DFT results

| Crystal | Space group | System | Theory | Remark | Result | measured |
|---|---|---|---|---|---|---|
| Ga$_2$InB$_2$P$_5$ | Cm | - | r2SCAN | - | lowest ω$_{opt}$(Γ) (< 0 if imaginary) 71.09 1/cm | - |
| Al2SSe2 | C2/m | - | r2SCAN | - | lowest ω$_{opt}$(Γ) (< 0 if imaginary) 15.16 1/cm | - |
| Rb$_2$H$_2$Te | C2/c | - | PBEsol | - | lowest ω$_{opt}$(Γ) (< 0 if imaginary) -109.8 1/cm; direction-averaged optical dielectric constant 3.658; direction-averaged n(0) 1.913 | - |
| Al2Se2Te | I41md | -1.5% uniaxial strain along [100] | PBEsol | - | lowest ω$_{opt}$(Γ) (< 0 if imaginary) 44.81 1/cm; direction-averaged optical dielectric constant 6.341; direction-averaged n(0) 2.518 | - |
| BaNi$_3$ | R$\bar{3}$m | uniaxial strain ∥ [0001]: +2%, transverse dimensions constant | PET-OMat-S (machine-learned potential) | - | lowest ω$_{opt}$(Γ) (< 0 if imaginary) 47.80 1/cm | - |
| WPt5 | P-62m | - | PBEsol | - | lowest ω$_{opt}$(Γ) (< 0 if imaginary) 79.98 1/cm | - |
| Ga$_4$Al$_2$N$_4$SbP | Cm | (100) plane strained biaxially by +1.5% | r2SCAN | - | lowest ω$_{opt}$(Γ) (< 0 if imaginary) 97.27 1/cm | - |
| GaAlPSb | Pmc2$_1$ | cell parameters taken from GaAlAsSb | r2SCAN | - | lowest ω$_{opt}$(Γ) (< 0 if imaginary) 61.51 1/cm | - |
| WMoPt2 | Pmmm | - | HISS | - | lowest ω$_{opt}$(Γ) (< 0 if imaginary) 98.84 1/cm | - |
| CoPt7 | Fm-3m | - | EAM (force field) | - | lowest ω$_{opt}$(Γ) (< 0 if imaginary) 70.05 1/cm | - |
| CuAl2-type Ta$_2$Ni | - | - | PET-OMat-S (machine-learned potential) | - | lowest ω$_{opt}$(Γ) (< 0 if imaginary) 95.95 1/cm | - |
| Cd2SiO4 | I4/mmm | - | PBEsol | - | lowest ω$_{opt}$(Γ) (< 0 if imaginary) 95.37 1/cm; direction-averaged optical dielectric constant 5.019; direction-averaged n(0) 2.240; optical birefringence (extraordinary minus ordinary) -0.039 | Cd2SiO4 (Fddd): size of the birefringence 0.014 (at 589 nm) |
| RhAsSe | P2$_1$3 | - | PBEsol | - | lowest ω$_{opt}$(Γ) (< 0 if imaginary) 123.0 1/cm; direction-averaged optical dielectric constant 21.13; direction-averaged n(0) 4.596; optical birefringence (extraordinary minus ordinary) 0.000 | - |
| Ca$_8$N$_2$Sb$_2$TeSe | Amm2 | - | r2SCAN | - | lowest ω$_{opt}$(Γ) (< 0 if imaginary) 52.34 1/cm | - |
| AgHg$_2$GaS$_4$ | I$\bar{4}$2m | (001) plane strained biaxially by -1% | LDA | - | lowest ω$_{opt}$(Γ) (< 0 if imaginary) 27.39 1/cm | - |
| Rb3Al2GaBi3H3 | R3 | +3% uniaxial strain along [1-100], other dimensions held | SevenNet-0+D3(BJ) (machine-learned potential) | - | lowest ω$_{opt}$(Γ) (< 0 if imaginary) 41.85 1/cm | - |
| Zr$_2$PdBi$_3$ | P$\bar{4}$m2 | cell parameters taken from Zr$_2$PdSb$_3$ | r2SCAN | - | lowest ω$_{opt}$(Γ) (< 0 if imaginary) 57.06 1/cm | - |
| Cu$_2$CdTiS$_4$ | I$\bar{4}$2m | - | r2SCAN | - | lowest ω$_{opt}$(Γ) (< 0 if imaginary) 62.29 1/cm | - |
| FeSi-type MnSi | - | - | HSE06 | doubtful | lowest ω$_{opt}$(Γ) (< 0 if imaginary) 153.9 1/cm | - |
| CaC2-type YC$_2$ | - | uniaxial strain ∥ [110]: +2%, transverse dimensions constant | r2SCAN | - | lowest ω$_{opt}$(Γ) (< 0 if imaginary) 292.7 1/cm | - |
| As$_4$Se$_3$ | R$\bar{3}$m | under 1.5 GPa | rVV10 | - | lowest ω$_{opt}$(Γ) (< 0 if imaginary) 33.72 1/cm | - |
| SrBiBS4 | C2/m | +2.4% biaxial strain in the (100) plane | PBEsol | - | lowest ω$_{opt}$(Γ) (< 0 if imaginary) -38.90 1/cm; direction-averaged optical dielectric constant 7.477; direction-averaged n(0) 2.735 | - |
| Mg2Cd3Se3Te2 | R3m | - | r2SCAN | - | lowest ω$_{opt}$(Γ) (< 0 if imaginary) 23.00 1/cm | - |
| BeZn$_4$S$_3$Te$_2$ | R3m | (10$\bar{1}$0) plane strained biaxially by +2% | PBEsol | - | lowest ω$_{opt}$(Γ) (< 0 if imaginary) 33.98 1/cm | - |
| Cu$_3$Sn$_4$ | C2/m | - | r2SCAN | - | lowest ω$_{opt}$(Γ) (< 0 if imaginary) 67.27 1/cm | - |
| TlBiF$_4$ | P4/mmm | - | r2SCAN | - | lowest ω$_{opt}$(Γ) (< 0 if imaginary) 43.76 1/cm | - |
| K$_2$PdSe$_2$ | Cmc2$_1$ | cell parameters taken from K$_2$PdS$_2$ | r2SCAN | - | lowest ω$_{opt}$(Γ) (< 0 if imaginary) 20.64 1/cm; direction-averaged optical dielectric constant 5.805; direction-averaged n(0) 2.409 | - |
| MgAg$_2$SiTe$_4$ | I$\bar{4}$2m | -3% biaxial strain in (100), no Poisson relaxation | HSE06 | - | lowest ω$_{opt}$(Γ) (< 0 if imaginary) 24.49 1/cm | - |
| Zr2As | I4/mmm | at 8 GPa | PBEsol | - | lowest ω$_{opt}$(Γ) (< 0 if imaginary) 103.5 1/cm | - |
| SnGe$_4$C | I$\bar{4}$m2 | under 3 GPa | LDA | - | lowest ω$_{opt}$(Γ) (< 0 if imaginary) 53.07 1/cm | - |
| SrCaSc$_4$O$_8$ | F$\bar{4}$3m | - | PBEsol | - | lowest ω$_{opt}$(Γ) (< 0 if imaginary) 154.9 1/cm | - |
| delafossite PdCoO$_2$ | R$\bar{3}$m | - | PBEsol | - | lowest ω$_{opt}$(Γ) (< 0 if imaginary) 161.1 1/cm | - |